Computed values

## C2H4_ad → 2 CH2_ad on Cu(111)
harmonic transition-state theory on rev-vdW-DF2 results
remark: this method missed its lab check on barriers; the saddle has no imaginary mode on a rigid slab
log10(k1/s⁻¹), forward step, T = 200 °C: -5.2
log10(k1/s⁻¹), forward step, T = 300 °C: -2.1
log10(k1/s⁻¹), forward step, T = 400 °C: 0.1
log10 of the reverse rate constant in s⁻¹ at 300 °C, per site at unit coverages: 11.4
base-10 logarithm of the reactive sticking coefficient at 300 °C: -14.3

## the reaction BHF2* → BHF* + F* on Ru(0001)
harmonic transition-state theory on optB88-vdW//rev-vdW-DF2 results
remark: the same calculation in rev-vdW-DF2 missed its lab check on barriers; a reactant or product has no intact minimum
log10(k1/s⁻¹), forward step, T = 200 °C: 5.3
log10(k1/s⁻¹), forward step, T = 300 °C: 6.5
log10(k1/s⁻¹), forward step, T = 400 °C: 7.4
base-10 logarithm of the reactive sticking coefficient at 300 °C: -1.4

## P2* -> 2 P* on Al-terminated Al3Ta(110)
harmonic transition-state theory on rev-vdW-DF2 results
remark: this method missed its lab check on barriers; the barrier may be too low, as DFT didn't follow the whole path
log10(k1/s⁻¹), forward step, T = 200 °C: 1.5
log10(k1/s⁻¹), forward step, T = 300 °C: 3.5
log10(k1/s⁻¹), forward step, T = 400 °C: 5.0
log10 of the reverse rate constant in s⁻¹ at 300 °C, per site at unit coverages: 5.4

## splitting of chemisorbed SiClI2 into adsorbed SiI2 and a chlorine adatom on Si-terminated Mo3Si(110)
harmonic transition-state theory on RPBE//rev-vdW-DF2 results
log10(k1/s⁻¹), forward step, T = 200 °C: 6.1
log10(k1/s⁻¹), forward step, T = 300 °C: 7.3
log10(k1/s⁻¹), forward step, T = 400 °C: 8.1
log10 of the reverse rate constant in s⁻¹ at 300 °C, per site at unit coverages: 10.3

## decomposition of adsorbed CH3CH(CH3)NC(CH3)(O)NC(CH3)CH3 to adsorbed CH3CH(CH3)NC(CH3)O and adsorbed CH3C(CH3)N on the Co(0001) surface
harmonic transition-state theory on rev-vdW-DF2 results
remark: this method missed its lab check on barriers
log10(k1/s⁻¹), forward step, T = 200 °C: 11.0
log10(k1/s⁻¹), forward step, T = 300 °C: 11.1
log10(k1/s⁻¹), forward step, T = 400 °C: 11.2
log10 of the reverse rate constant in s⁻¹ at 300 °C, per site at unit coverages: -6.6

## the reaction H2* → 2 H* on Mo(321) precovered with 16.2 Si per nm², 1.11 nm² cell
harmonic transition-state theory on RPBE//rev-vdW-DF2 results
log10(k1/s⁻¹), forward step, T = 200 °C: 2.3
log10(k1/s⁻¹), forward step, T = 300 °C: 3.5
log10(k1/s⁻¹), forward step, T = 400 °C: 4.4
log10 of the reverse rate constant in s⁻¹ at 300 °C, per site at unit coverages: 5.1
base-10 logarithm of the reactive sticking coefficient at 300 °C: -9.0

## SiH2Br* → SiH2* + Br* on the Si/Ti-terminated C54-TiSi2(131) surface (lattice parameters a < b < c)
harmonic transition-state theory on r²SCAN+rVV10//rev-vdW-DF2 results
remark: the same calculation in rev-vdW-DF2 missed its lab check on barriers
log10(k1/s⁻¹), forward step, T = 200 °C: 12.3
log10(k1/s⁻¹), forward step, T = 300 °C: 12.3
log10(k1/s⁻¹), forward step, T = 400 °C: 12.4
log10 of the reverse rate constant in s⁻¹ at 300 °C, per site at unit coverages: 3.0

## reaction Al(CH3)* → Al* + CH3* on Al/Sc-terminated Al3Sc(111) precovered with 9.5 C per nm², 1.16 nm² of surface per periodic cell
harmonic transition-state theory on r²SCAN+rVV10//rev-vdW-DF2 results
remark: the same calculation in rev-vdW-DF2 missed its lab check on clean surfaces' barriers; the surface itself rearranges; the layer rearranges into a higher form than its reference, and a lower one may exist; the layer has a lower arrangement that the search missed; the barrier may be far too high, as the path may not begin at the reactant's lowest pose; may include a further rebuilding of the surface
log10(k1/s⁻¹), forward step, T = 200 °C: 1.3
log10(k1/s⁻¹), forward step, T = 300 °C: 3.3
log10(k1/s⁻¹), forward step, T = 400 °C: 4.8

## reaction RhCl3* + Si* → RhCl2* + SiCl* on Si-terminated MnP-type RhSi(011) (axes b < a < c)
harmonic transition-state theory on optB88-vdW//rev-vdW-DF2 results
remark: the same calculation in rev-vdW-DF2 missed its lab check on barriers; the saddle has no imaginary mode on a rigid slab; the barrier may be too low, as DFT didn't follow the whole path
200 °C forward rate constant per site at unit coverages, log10(k/s⁻¹): 10.2
300 °C forward rate constant per site at unit coverages, log10(k/s⁻¹): 10.6
400 °C forward rate constant per site at unit coverages, log10(k/s⁻¹): 10.9
log10 of the reverse rate constant in s⁻¹ at 300 °C, per site at unit coverages: 6.4

## the reaction chain-C6* → CCCC* + C2* on Al-terminated RuAl(100), chain-C6: a chain of bare carbon atoms
harmonic transition-state theory on rev-vdW-DF2 results
remark: this method missed its lab check on barriers
log10(k1/s⁻¹), forward step, T = 200 °C: -0.9
log10(k1/s⁻¹), forward step, T = 300 °C: 1.4
log10(k1/s⁻¹), forward step, T = 400 °C: 3.0
log10 of the reverse rate constant in s⁻¹ at 300 °C, per site at unit coverages: 3.4

## the reaction SiFI2* → SiFI* + I* on Si-terminated IrSi(011) (axes b < a < c)
harmonic transition-state theory on RPBE//rev-vdW-DF2 results
remark: the saddle has no imaginary mode on a rigid slab
log10(k1/s⁻¹), forward step, T = 200 °C: 10.3
log10(k1/s⁻¹), forward step, T = 300 °C: 10.7
log10(k1/s⁻¹), forward step, T = 400 °C: 10.9
log10 of the reverse rate constant in s⁻¹ at 300 °C, per site at unit coverages: 4.2

## reaction AlH(EtCp)* → AlH* + (EtCp)* on Al/Co-terminated CoAl(110)
harmonic transition-state theory on optB88-vdW//rev-vdW-DF2 results
remark: the same calculation in rev-vdW-DF2 missed its lab check on barriers; no saddle, and the path may rise further
log10(k1/s⁻¹), forward step, T = 200 °C: 5.7
log10(k1/s⁻¹), forward step, T = 300 °C: 7.0
log10(k1/s⁻¹), forward step, T = 400 °C: 8.0
log10 of the reverse rate constant in s⁻¹ at 300 °C, per site at unit coverages: 4.9

## the reaction SiCl3CH3* → CH3* + SiCl3* on Si-terminated NiSi2(111)
harmonic transition-state theory on RPBE//rev-vdW-DF2 results
remark: the reactant is unbound in this method, so this means little
log10(k1/s⁻¹), forward step, T = 200 °C: -4.2
log10(k1/s⁻¹), forward step, T = 300 °C: -1.2
log10(k1/s⁻¹), forward step, T = 400 °C: 0.9

## splitting of chemisorbed CH2OH into adsorbed CHOH and a hydrogen adatom on Si-terminated CoSi2(111)
harmonic transition-state theory on r²SCAN+rVV10//rev-vdW-DF2 results
remark: the same calculation in rev-vdW-DF2 missed its lab check on barriers
log10(k1/s⁻¹), forward step, T = 200 °C: 10.2
log10(k1/s⁻¹), forward step, T = 300 °C: 10.6
log10(k1/s⁻¹), forward step, T = 400 °C: 10.9
log10 of the reverse rate constant in s⁻¹ at 300 °C, per site at unit coverages: 9.4

## Ni(CH2CHCH2)2 dissociation into Ni(CH2CHCH2) and CH2CHCH2 on the Ni-terminated (100) surface of δ-Ni2Si (lattice axes b < a < c)
harmonic transition-state theory on optB88-vdW//rev-vdW-DF2 results
remark: the same calculation in rev-vdW-DF2 missed its lab check on barriers
log10(k1/s⁻¹), forward step, T = 200 °C: 11.7
log10(k1/s⁻¹), forward step, T = 300 °C: 11.9
log10(k1/s⁻¹), forward step, T = 400 °C: 12.1
log10 of the reverse rate constant in s⁻¹ at 300 °C, per site at unit coverages: 6.7
base-10 logarithm of the reactive sticking coefficient at 300 °C: 0.0

## elementary step COOH* + * → COH* + O* on Ir(111)
harmonic transition-state theory on optB88-vdW//rev-vdW-DF2 results
remark: the same calculation in rev-vdW-DF2 missed its lab check on barriers
log10(k1/s⁻¹), forward step, T = 200 °C: -5.6
log10(k1/s⁻¹), forward step, T = 300 °C: -2.3
log10(k1/s⁻¹), forward step, T = 400 °C: 0.0
log10 of the reverse rate constant in s⁻¹ at 300 °C, per site at unit coverages: -0.9

## the reaction SiCl4* → SiCl3* + Cl* on Ni/Si-terminated NiSi(111)
harmonic transition-state theory on RPBE//rev-vdW-DF2 results
remark: the reactant is unbound in this method, so this means little
log10(k1/s⁻¹), forward step, T = 200 °C: 3.9
log10(k1/s⁻¹), forward step, T = 300 °C: 5.3
log10(k1/s⁻¹), forward step, T = 400 °C: 6.4

## BC* dissociation into B* and C* on Rh(211)
harmonic transition-state theory on RPBE//rev-vdW-DF2 results
log10(k1/s⁻¹), forward step, T = 200 °C: 8.3
log10(k1/s⁻¹), forward step, T = 300 °C: 9.1
log10(k1/s⁻¹), forward step, T = 400 °C: 9.7
log10 of the reverse rate constant in s⁻¹ at 300 °C, per site at unit coverages: 2.5

## cyclo[CCCCHCH]* → CCHCHCC* on the Al/Ir-terminated (110) surface of IrAl
harmonic transition-state theory on optB88-vdW//rev-vdW-DF2 results
remark: the same calculation in rev-vdW-DF2 missed its lab check on barriers
log10(k1/s⁻¹), forward step, T = 200 °C: 5.3
log10(k1/s⁻¹), forward step, T = 300 °C: 6.7
log10(k1/s⁻¹), forward step, T = 400 °C: 7.8
common logarithm of the rate constant of the back reaction in s⁻¹ at 300 °C: -2.2

## dissociation of adsorbed PF2 into adsorbed PF and F on the Al/Rh-terminated RhAl(110) surface
harmonic transition-state theory on r²SCAN+rVV10//rev-vdW-DF2 results
remark: the same calculation in rev-vdW-DF2 missed its lab check on barriers; the saddle has no imaginary mode on a rigid slab
log10(k1/s⁻¹), forward step, T = 200 °C: 9.0
log10(k1/s⁻¹), forward step, T = 300 °C: 9.7
log10(k1/s⁻¹), forward step, T = 400 °C: 10.2
log10 of the reverse rate constant in s⁻¹ at 300 °C, per site at unit coverages: 10.6

## decomposition Al(CH3)ClF* → Al(CH3)Cl* + F* over Al-terminated γ-TiAl(110)
harmonic transition-state theory on RPBE//rev-vdW-DF2 results
log10(k1/s⁻¹), forward step, T = 200 °C: 7.5
log10(k1/s⁻¹), forward step, T = 300 °C: 8.5
log10(k1/s⁻¹), forward step, T = 400 °C: 9.2
log10 of the reverse rate constant in s⁻¹ at 300 °C, per site at unit coverages: 11.6
base-10 logarithm of the reactive sticking coefficient at 300 °C: -0.2

## I* + NH3* → HI* + NH2* on Si-terminated tetragonal MoSi2(112)
harmonic transition-state theory on r²SCAN+rVV10//rev-vdW-DF2 results
remark: the same calculation in rev-vdW-DF2 missed its lab check on barriers; a lower minimum lies just before the saddle
200 °C forward rate constant per site at unit coverages, log10(k/s⁻¹): 0.6
300 °C forward rate constant per site at unit coverages, log10(k/s⁻¹): 2.8
400 °C forward rate constant per site at unit coverages, log10(k/s⁻¹): 4.4

## dissociation of adsorbed SiIOC(CH3)(CHC(CH3)(O)) into adsorbed SiOC(CH3)(CHC(CH3)(O)) and an adsorbed I atom on the Co/Si-terminated (100) surface of CoSi
harmonic transition-state theory on RPBE//rev-vdW-DF2 results
remark: close to its periodic image, so may depend on the cell's size
log10(k1/s⁻¹), forward step, T = 200 °C: 6.7
log10(k1/s⁻¹), forward step, T = 300 °C: 7.8
log10(k1/s⁻¹), forward step, T = 400 °C: 8.5

## reaction CpH* → (Cp)* + H* on N-terminated ε-TaN(10-11)
harmonic transition-state theory on rev-vdW-DF2 results
remark: this method missed its lab check on barriers
log10(k1/s⁻¹), forward step, T = 200 °C: 0.7
log10(k1/s⁻¹), forward step, T = 300 °C: 3.1
log10(k1/s⁻¹), forward step, T = 400 °C: 4.7
log10 of the reverse rate constant in s⁻¹ at 300 °C, per site at unit coverages: -3.6
base-10 logarithm of the reactive sticking coefficient at 300 °C: 0.0

## reaction star-C4* → CCC* + C* on Si-terminated tetragonal WSi2(112), star-C4: three bare carbon atoms around a fourth
harmonic transition-state theory on optB88-vdW//rev-vdW-DF2 results
remark: the same calculation in rev-vdW-DF2 missed its lab check on barriers; the surface itself rearranges
log10(k1/s⁻¹), forward step, T = 200 °C: 6.1
log10(k1/s⁻¹), forward step, T = 300 °C: 7.5
log10(k1/s⁻¹), forward step, T = 400 °C: 8.4
log10 of the reverse rate constant in s⁻¹ at 300 °C, per site at unit coverages: 2.7

## splitting of chemisorbed CHNH into adsorbed HCN and a hydrogen adatom on Si-terminated NbSi2(10-12)
harmonic transition-state theory on RPBE//rev-vdW-DF2 results
remark: the surface itself rearranges
log10(k1/s⁻¹), forward step, T = 200 °C: 3.9
log10(k1/s⁻¹), forward step, T = 300 °C: 5.5
log10(k1/s⁻¹), forward step, T = 400 °C: 6.7
log10 of the reverse rate constant in s⁻¹ at 300 °C, per site at unit coverages: 3.1

## elementary step CH3C(CH)(CH3)NH2* + * → CH3C(C)(CH3)NH2* + H* on Ni(111)
harmonic transition-state theory on optB88-vdW//rev-vdW-DF2 results
remark: the same calculation in rev-vdW-DF2 missed its lab check on barriers
log10(k1/s⁻¹), forward step, T = 200 °C: 9.8
log10(k1/s⁻¹), forward step, T = 300 °C: 10.4
log10(k1/s⁻¹), forward step, T = 400 °C: 10.8
log10 of the reverse rate constant in s⁻¹ at 300 °C, per site at unit coverages: 7.7